one Ne atom on free-standing monolayer 1T-HfS2 with one S vacancy in the upper face, in its physisorption well on the upper side
functional: r2SCAN+rVV10
calculated occupied–unoccupied gap at the Brillouin-zone centre (47-atom periodic sheet): 0.17 eV

one NH3 molecule on free-standing monolayer h-BN with a ten-atom hole (two fused rings) whose 8 rim atoms each carry one H, the relaxed defect's two sides differ, and one is called the upper, in its physisorption well on the upper side
functional: HSE06-D3(BJ) on r2SCAN+rVV10 geometries
calculated occupied–unoccupied gap at the Brillouin-zone centre (94-atom periodic sheet): 5.50 eV

one Ar atom on free-standing monolayer h-BN with a four-atom hole (one N and its three neighbours) whose 6 rim atoms each carry one H, in its physisorption well
functional: r2SCAN+rVV10
calculated occupied–unoccupied gap at the Brillouin-zone centre (74-atom periodic sheet): 5.01 eV

one H2 molecule on free-standing monolayer 1H-MoS2 with O in place of one S of the upper face, in its physisorption well on the upper side
functional: r2SCAN+rVV10
calculated occupied–unoccupied gap at the Brillouin-zone centre (81-atom periodic sheet): 1.68 eV

one CH4 molecule on free-standing pristine hexagonal bilayer SiO2, in its physisorption well
functional: HSE06-D3(BJ) on r2SCAN+rVV10 geometries
calculated occupied–unoccupied gap at the Brillouin-zone centre (84-atom periodic sheet): 7.34 eV

one O atom on free-standing monolayer 1H-MoS2 with O in place of one S of the upper face, at the transition state for permeation
functional: HSE06-D3(BJ) on r2SCAN+rVV10 geometries
remark: bonds of the sheet break open; changing places with one of the sheet's atoms may be far easier
calculated occupied–unoccupied gap at the Brillouin-zone centre (81-atom periodic sheet): 1.20 eV